r²SCAN run on orthorhombic Gd3Os [Pnma] (remark: the magnetic order is undecided) finished: magnetic moment per atom = 0.00 Bohr magnetons per atom